DFT results

tetragonal Ba6Fe8S15 [I4/m] by r2SCAN shifted to the HSE06 gap => long-wavelength refractive index 2.76, high-frequency relative permittivity 7.60, refractive index at a wavelength of 589 nm 3.42, optical birefringence (λ → ∞) 0.281, double refraction for 589 nm light 2.802, photon energy hν at the 1 per micron onset of direct absorption 1.20 eV
rhombohedral Rb3Y3HfS8 [R-3m] by r2SCAN+rVV10 shifted to the HSE06 gap => long-wavelength refractive index 2.17, high-frequency relative permittivity 4.72, refractive index at a wavelength of 589 nm 2.29, optical birefringence (λ → ∞) 0.123, double refraction for 589 nm light 0.160, Abbe number V_d 13
monoclinic Ba2CaUO6 [C2/m] by r2SCAN shifted to the HSE06 gap+SOC => long-wavelength refractive index 1.94, high-frequency relative permittivity 3.77, refractive index at a wavelength of 589 nm 1.98, optical birefringence (λ → ∞) 0.021, double refraction for 589 nm light 0.022, Abbe number V_d 36
KCu2H3S2O10 [C2/m] by r2SCAN shifted to the HSE06 gap => long-wavelength refractive index 1.66, high-frequency relative permittivity 2.77, refractive index at a wavelength of 589 nm 1.69, optical birefringence (λ → ∞) 0.115, double refraction for 589 nm light 0.131, Abbe number V_d 41
Na2SbF5 [P212121] by r2SCAN shifted to the HSE06 gap => long-wavelength refractive index 1.51, high-frequency relative permittivity 2.27, refractive index at a wavelength of 589 nm 1.53, optical birefringence (λ → ∞) 0.049, double refraction for 589 nm light 0.053, Abbe number V_d 39 [lab value: refractive index 1.476 (at 589 nm, greatest principal value)]
AgHI [C2/m] by r2SCAN shifted to the HSE06 gap+SOC => long-wavelength refractive index 2.04, high-frequency relative permittivity 4.18, refractive index at a wavelength of 589 nm 2.13, optical birefringence (λ → ∞) 0.069, double refraction for 589 nm light 0.074, Abbe number V_d 15
Li3Pb2NpS6 [C2/m] by r2SCAN shifted to the HSE06 gap => long-wavelength refractive index 2.76, high-frequency relative permittivity 7.62, refractive index at a wavelength of 589 nm 3.16, optical birefringence (λ → ∞) 0.242, double refraction for 589 nm light 0.340, photon energy hν at the 1 per micron onset of direct absorption 1.32 eV
orthorhombic Fr4I3Cl [Cmmm] by r2SCAN shifted to the HSE06 gap+SOC => long-wavelength refractive index 1.71, high-frequency relative permittivity 2.91, refractive index at a wavelength of 589 nm 1.74, optical birefringence (λ → ∞) 0.004, double refraction for 589 nm light 0.004, Abbe number V_d 27
Rb2MoBr2F4 [I4/mmm] by r2SCAN+U+rVV10 shifted to the HSE06 gap => long-wavelength refractive index 1.65, high-frequency relative permittivity 2.74, refractive index at a wavelength of 589 nm 1.69, optical birefringence (λ → ∞) 0.160, double refraction for 589 nm light 0.192, photon energy hν at the 1 per micron onset of direct absorption 4.05 eV
LiTiO(AsO4) [Pnma] by r2SCAN shifted to the HSE06 gap => long-wavelength refractive index 1.88, high-frequency relative permittivity 3.54, refractive index at a wavelength of 589 nm 1.92, optical birefringence (λ → ∞) 0.168, double refraction for 589 nm light 0.183, Abbe number V_d 35
tetragonal RbMg4AsP2 [P4/mmm] by r2SCAN+rVV10 shifted to the HSE06 gap => long-wavelength refractive index 2.54, high-frequency relative permittivity 6.46, refractive index at a wavelength of 589 nm 2.80, optical birefringence (λ → ∞) 0.035, double refraction for 589 nm light 0.056, photon energy hν at the 1 per micron onset of direct absorption 2.37 eV
tetragonal LiMnAs [P4/nmm] by r2SCAN shifted to the HSE06 gap => long-wavelength refractive index 2.91, high-frequency relative permittivity 8.44, refractive index at a wavelength of 589 nm 3.49, optical birefringence (λ → ∞) 0.202, double refraction for 589 nm light 0.389, photon energy hν at the 1 per micron onset of direct absorption 2.12 eV
trigonal YZrIrO6 [P-31c] by r2SCAN shifted to the HSE06 gap => long-wavelength refractive index 2.57, high-frequency relative permittivity 6.63, refractive index at a wavelength of 589 nm 1.95, optical birefringence (λ → ∞) 0.534, double refraction for 589 nm light 1.836, photon energy hν at the 1 per micron onset of direct absorption 1.59 eV
triclinic C3H9IN6O [P-1] by r2SCAN+rVV10 shifted to the HSE06 gap => long-wavelength refractive index 1.77, high-frequency relative permittivity 3.14, refractive index at a wavelength of 589 nm 1.81, optical birefringence (λ → ∞) 0.309, double refraction for 589 nm light 0.339, Abbe number V_d 27
triclinic C9H10N4O3 [P-1] by r2SCAN+rVV10 shifted to the HSE06 gap => long-wavelength refractive index 1.70, high-frequency relative permittivity 2.88, refractive index at a wavelength of 589 nm 1.73, optical birefringence (λ → ∞) 0.401, double refraction for 589 nm light 0.444, Abbe number V_d 27
CrP2O7 [P21] by r2SCAN+U shifted to the HSE06 gap => long-wavelength refractive index 1.99, high-frequency relative permittivity 3.97, refractive index at a wavelength of 589 nm 2.78, optical birefringence (λ → ∞) 0.290, double refraction for 589 nm light 1.065, photon energy hν at the 1 per micron onset of direct absorption 2.09 eV
monoclinic CoH2Br2 [C2/m] by r2SCAN+U+rVV10 shifted to the HSE06 gap => long-wavelength refractive index 1.82, high-frequency relative permittivity 3.32, refractive index at a wavelength of 589 nm 1.87, optical birefringence (λ → ∞) 0.086, double refraction for 589 nm light 0.098, Abbe number V_d 24
Na2HI [P4/nmm] by r2SCAN shifted to the HSE06 gap => long-wavelength refractive index 1.79, high-frequency relative permittivity 3.22, refractive index at a wavelength of 589 nm 1.84, optical birefringence (λ → ∞) 0.003, double refraction for 589 nm light 0.005, Abbe number V_d 23
orthorhombic vanadium monoxide [Pmmn] by r2SCAN+U shifted to the HSE06 gap => long-wavelength refractive index 2.29, high-frequency relative permittivity 5.25, refractive index at a wavelength of 589 nm 2.38, optical birefringence (λ → ∞) 0.098, double refraction for 589 nm light 0.116, Abbe number V_d 20
Zr(HPO3)2 [P-3m1] by r2SCAN+rVV10 shifted to the HSE06 gap => long-wavelength refractive index 1.70, high-frequency relative permittivity 2.90, refractive index at a wavelength of 589 nm 1.72, optical birefringence (λ → ∞) 0.066, double refraction for 589 nm light 0.070, Abbe number V_d 49
monoclinic Na3Tm2BiS6 [C2/m] by r2SCAN shifted to the HSE06 gap => long-wavelength refractive index 2.40, high-frequency relative permittivity 5.75, refractive index at a wavelength of 589 nm 2.54, optical birefringence (λ → ∞) 0.152, double refraction for 589 nm light 0.187, Abbe number V_d 13
orthorhombic bismuth metaphosphate [C222_1] by r2SCAN shifted to the HSE06 gap => long-wavelength refractive index 1.71, high-frequency relative permittivity 2.93, refractive index at a wavelength of 589 nm 1.73, optical birefringence (λ → ∞) 0.012, double refraction for 589 nm light 0.012, Abbe number V_d 51
monoclinic Tl3Tb2HoSe6 [C2/m] by r2SCAN+rVV10 shifted to the HSE06 gap => long-wavelength refractive index 2.74, high-frequency relative permittivity 7.50, refractive index at a wavelength of 589 nm 2.99, optical birefringence (λ → ∞) 0.092, double refraction for 589 nm light 0.118, photon energy hν at the 1 per micron onset of direct absorption 2.85 eV
tetragonal Ra3Y2O5Cl2 [I4/mmm] by r2SCAN shifted to the HSE06 gap => long-wavelength refractive index 1.89, high-frequency relative permittivity 3.57, refractive index at a wavelength of 589 nm 1.92, optical birefringence (λ → ∞) 0.005, double refraction for 589 nm light 0.005, Abbe number V_d 41
cubic Cs2NdNpO6 [Fm-3m] by r2SCAN shifted to the HSE06 gap (remark: 4f levels left out) => long-wavelength refractive index 2.08, high-frequency relative permittivity 4.33, refractive index at a wavelength of 589 nm 2.16, Abbe number V_d 18, photon energy hν at the 1 per micron onset of direct absorption 3.88 eV, calculated absorption threshold measured from the band-gap energy 0.85 eV
rhombohedral PbHg2TeO6 [R-3] by r2SCAN shifted to the HSE06 gap => long-wavelength refractive index 2.33, high-frequency relative permittivity 5.44, refractive index at a wavelength of 589 nm 2.52, optical birefringence (λ → ∞) 0.183, double refraction for 589 nm light 0.237, photon energy hν at the 1 per micron onset of direct absorption 2.83 eV
antifluorite lithium polonide by r2SCAN+rVV10 shifted to the HSE06 gap => long-wavelength refractive index 2.35, high-frequency relative permittivity 5.54, refractive index at a wavelength of 589 nm 2.53, photon energy hν at the 1 per micron onset of direct absorption 2.72 eV, calculated absorption threshold measured from the band-gap energy 0.03 eV, photon energy hν at the 10 per micron onset of direct absorption 3.64 eV
rhombohedral CsLiTl2Cl8 [R32] by r2SCAN+rVV10 shifted to the HSE06 gap => long-wavelength refractive index 1.84, high-frequency relative permittivity 3.40, refractive index at a wavelength of 589 nm 1.91, optical birefringence (λ → ∞) 0.058, double refraction for 589 nm light 0.073, Abbe number V_d 17
orthorhombic Ge2TeSe [Pmc2_1] by r2SCAN+rVV10 shifted to the HSE06 gap => long-wavelength refractive index 5.83, high-frequency relative permittivity 34.0, refractive index at a wavelength of 589 nm 5.17, optical birefringence (λ → ∞) 1.176, double refraction for 589 nm light 2.358, photon energy hν at the 1 per micron onset of direct absorption 0.65 eV
monoclinic Rb2Li2CaBr6 [C2/m] by r2SCAN+rVV10 shifted to the HSE06 gap => long-wavelength refractive index 1.66, high-frequency relative permittivity 2.74, refractive index at a wavelength of 589 nm 1.68, optical birefringence (λ → ∞) 0.012, double refraction for 589 nm light 0.012, Abbe number V_d 36
monoclinic Tl3Ce2NdS6 [C2/m] by r2SCAN+rVV10 shifted to the HSE06 gap => long-wavelength refractive index 2.35, high-frequency relative permittivity 5.52, refractive index at a wavelength of 589 nm 2.45, optical birefringence (λ → ∞) 0.002, double refraction for 589 nm light 0.004, photon energy hν at the 1 per micron onset of direct absorption 2.80 eV
cubic Fr2DyAgF6 [Fm-3m] by r2SCAN shifted to the HSE06 gap (remark: 4f levels left out) => long-wavelength refractive index 1.58, high-frequency relative permittivity 2.49, refractive index at a wavelength of 589 nm 1.59, Abbe number V_d 77, photon energy hν at the 1 per micron onset of direct absorption 6.31 eV, calculated absorption threshold measured from the band-gap energy 1.21 eV